DFT results

With DFT-HSE06, we obtain for the (Ba$_\text{Hf}$–Sn$_\text{Hf}$) defect complex in monoclinic HfO$_2$ (P2$_1$/c, no. 14) (charge -1, spin 1/2, about C1 symmetry, nucleus: O with 3 Hf at 2.05 to 2.11 Å, 2.61 Å from the atom with the most spin) an isotropic ¹⁷O hyperfine coupling a of -7.96 MHz, an axial ¹⁷O hyperfine coupling b (A∥ = a + 2b) of -4.65 MHz, a quadrupole coupling eQVzz/h of ¹⁷O of -0.73 MHz, a field-gradient asymmetry η of 0.55, a net spin on the atom (in its Voronoi cell) of 0.026 electrons and a net s spin on the atom (in its PAW sphere) of 0.001 electrons.